DFT results

At the ωB97M-V//r2SCAN+rVV10 level, the reaction O-H* + Ru(C6H6)(chd) → O-Ru(C6H6)(chd·H)* (Ru(C6H6)(chd) = (benzene)(1,3-cyclohexadiene)ruthenium) at a full inhibitor layer of bis(dimethylamino)dimethylsilane (bound by SiMe2(NMe2)2 + H* → SiC4H12N* + C2H7N; 2.1 per nm²), less one molecule per cell, on a-SiO₂ with a surface OH coverage of 4.1 per nm² (supercell area of 1.45 nm²) (remark: not checked against measurements; from a constrained structure, not a true saddle; one patch of a glass that a learned potential made; the reference layer relaxed to a lower form; the slab has a lower form) shows a transition-state energy (relative to the separated reactants) of 1.17 eV, an activation barrier (from the adsorbed state) of 2.11 eV and a shift of the transition-state energy by the inhibitor (inhibited less uninhibited surface, each at its best site) of 1.49 eV.